Relaxed structures from a DFT study of the reaction Si2H6* → 2 SiH3* on Ru/Si-terminated CsCl-type RuSi(110) precovered with 3.1 PF3 per nm²

They can include metastable forms and reference structures, such as a clean host or a free molecule. Learned potentials proposed many of the starting structures, and made any amorphous part.

A slab (F9P3Ru32Si32), relaxed in rev-vdW-DF2 with the first 32 atoms held:
76
Lattice="10.1525 0 0 -3.3842 9.5719 0 0 0 22.5" pbc="T T F"
Ru 0.846 1.196 6
Si 3.384 1.196 6
Ru 5.922 1.196 6
Si 8.46 1.196 6
Si 0 3.59 6
Ru 2.538 3.59 6
Si 5.076 3.59 6
Ru 7.614 3.59 6
Ru -0.846 5.982 6
Si 1.692 5.982 6
Ru 4.23 5.982 6
Si 6.768 5.982 6
Si -1.692 8.375 6
Ru 0.846 8.375 6
Si 3.384 8.375 6
Ru 5.922 8.375 6
Si 0 0 8.072
Ru 2.538 0 8.072
Si 5.076 0 8.072
Ru 7.614 0 8.072
Ru -0.846 2.393 8.072
Si 1.692 2.393 8.072
Ru 4.23 2.393 8.072
Si 6.768 2.393 8.072
Si -1.692 4.786 8.072
Ru 0.846 4.786 8.072
Si 3.384 4.786 8.072
Ru 5.922 4.786 8.072
Ru -2.538 7.179 8.072
Si 0 7.179 8.072
Ru 2.538 7.179 8.072
Si 5.076 7.179 8.072
Ru 0.852 1.193 10.089
Ru 5.982 1.162 10.132
Ru 2.487 3.633 10.131
Ru 7.556 3.631 10.149
Ru -0.793 5.938 10.132
Ru 4.287 5.943 10.147
Ru 0.839 8.38 10.088
Ru 5.865 8.41 10.131
Si 3.381 1.192 10.167
Si 8.479 1.216 10.167
Si -0.011 3.567 10.166
Si 5.058 3.565 10.177
Si 1.705 6.007 10.165
Si 6.786 6.007 10.174
Si -1.69 8.379 10.165
Si 3.367 8.358 10.165
Ru -0.841 2.397 12.109
Ru 4.215 2.367 12.095
Ru -2.518 7.202 12.092
Ru 2.535 7.189 12.107
Ru -0.849 9.571 12.126
Si 6.745 2.379 12.214
Si -1.692 4.804 12.214
Si 3.379 4.758 12.214
Si 5.095 7.186 12.214
Si 0.026 0 12.273
Ru 7.622 -0.001 12.334
Si 1.696 2.362 12.27
Ru 0.855 4.79 12.333
Si -0.009 7.203 12.27
Si 1.661 9.566 12.267
Ru 5.918 4.792 12.363
P 7.617 0.03 14.551
P 0.874 4.837 14.55
P 5.943 4.795 14.58
F 6.308 0.419 15.342
F 8.611 0.997 15.307
F -0.487 4.907 15.35
F 1.606 6.031 15.28
F 6.666 5.969 15.344
F 6.61 3.594 15.363
F 1.528 3.658 15.367
F 4.581 4.826 15.38
F 4.567 8.283 15.355
